r2SCAN gives orthorhombic AgTi₂MnF₁₀ (Fddd) a net magnetization of 0.29 μ_B/atom. PBE+U predicts that Sr2B2CrO7 (P-421m) has a net magnetization of 0.17 μ_B/atom. LDA+U gives rhombohedral Li₂Ni₃F₈ (R3̄m) a net magnetization of 0.46 μ_B/atom. HSE06 predicts that a sheet of CdMnCl4 (-1% uniaxial strain in its plane, at right angles to a shortest lattice vector) has a net magnetization of 0.83 μ_B/atom. vdW-DF-C09 predicts that orthorhombic CdCoO₂ (Pmmm) (under an applied pressure of 4.5 GPa) has a net magnetization of 0.00 μ_B/atom. PBEsol gives monoclinic Fe₄CoPt₂Ni (Cm) (-2.25% isotropic strain within the (001) plane) a net magnetization of 1.68 μ_B/atom. PBE gives monoclinic FeNi₅O₆ (C2/m) (+2% isotropic strain within the (001) plane) (remark: not the ground state; doubtful) a net magnetization of 1.16 μ_B/atom. LDA gives trigonal Co₆Ag (P3̄m1) a net magnetization of 1.33 μ_B/atom. LDA gives trigonal VSn₄S₉Se (P3m1) (-2.4% isotropic strain within the (0001) plane) a net magnetization of 0.07 μ_B/atom. PBEsol gives tetragonal Fe₃PtNi₄ (P4/mmm) (-0.5% axial strain in the [001] direction) a net magnetization of 1.42 μ_B/atom. LDA predicts that orthorhombic RhCo₁₁ (Pmm2) (under an applied pressure of 10 GPa) has a net magnetization of 1.37 μ_B/atom. r2SCAN+rVV10 predicts that rhombohedral Ru₃Pb₂Se₂ (R3̄m) has a net magnetization of 0.28 μ_B/atom. In the lab, Ni (Fm-3m) shows a saturation moment per atom of 0.6 μB (bulk value). LDA gives cubic Ni (Fm3̄m) a net magnetization of 0.57 μ_B/atom. LDA predicts that hexagonal PdCo₅ (P6̄m2) (-1.2% isotropic strain within the (112̄0) plane) has a net magnetization of 1.40 μ_B/atom. PBEsol gives C14 Laves phase ThMn₂ (P6₃/mmc) (shear strain of +3% between the [0001] and [11̄00] directions) a net magnetization of 0.92 μ_B/atom. When PtFe (L1_0, P4/mmm) is measured, the saturation moment per atom is 1.7 μB (approximate value, magnetometry). PBEsol gives PtFe (R-3m) (remark: not the ground state) a net magnetization of 0.00 μ_B/atom. PBEsol gives orthorhombic FeMnNi (Fmm2) (+2% axial strain in the [100] direction) a net magnetization of 0.00 μ_B/atom. PBE predicts that tetragonal FeCo₂CSn (P4/mmm) (shear strain of +1.12% between the [001] and [110] directions) has a net magnetization of 0.49 μ_B/atom. PBEsol predicts that monoclinic MnSeTe (P2₁/c) (+2.4% axial strain in the [001] direction) has a net magnetization of 0.34 μ_B/atom. PBE+U gives tetragonal Ca₂MnSn₂O₇ (P4̄2₁m) a net magnetization of 0.00 μ_B/atom. TPSS gives rhombohedral RuCo (R3̄m) (remark: not the ground state) a net magnetization of 0.50 μ_B/atom. revTPSS gives tetragonal Fe₂CoPd (P4/mmm) a net magnetization of 1.94 μ_B/atom. TPSS gives rhombohedral MnCoS₂ (R3̄m) a net magnetization of 1.40 μ_B/atom. Measurements on Pd3Fe (Pm-3m) find a saturation moment per atom of 1 μB (Cu3Au type, approximate value). SCAN gives L12 Pd₃Fe a net magnetization of 1.11 μ_B/atom.